DFT results

Ti₂SSeTe₂ (space group P3m1) by HSE06+D3(BJ) => density of states within about 0.2 eV of the Fermi level 0.276 states/eV per atom
Ti₂CuAg₃ (space group P-6m2), biaxially strained by -0.75% in the (11-20) plane by HSE03 => density of states within about 0.2 eV of the Fermi level 0.629 states/eV per atom, energy relative to the unstrained cell 1.211 meV/atom, mean in-plane stress, positive in tension -1.720 GPa
ZrCu₃ (space group P6₃/mmc) by AM05 => density of states within about 0.2 eV of the Fermi level 0.734 states/eV per atom
Y2ZrScP2 (space group Immm), +1.6% biaxial strain in the (001) plane, other dimensions held by WC => density of states within about 0.2 eV of the Fermi level 1.173 states/eV per atom, energy relative to the unstrained cell 7.950 meV/atom, mean in-plane stress, positive in tension 3.351 GPa